Calculated properties

Compound	System	Functional	Remark	Average ICOHP per intact N–Ti backbond prior to modification, for raised surface N coordinated to 3 added H [eV]	ICOHP on the modified surface averaged over the intact backbonds to Ti neighbors of a raised surface N bearing 3 added H [eV]
H adsorbed on clean TiN(100), coverage 8.4 nm⁻²	0.71 nm² cell	r2SCAN+rVV10	a rebuilt layer, which a real surface needn't reach; from a provisional projection	-3.41	-2.82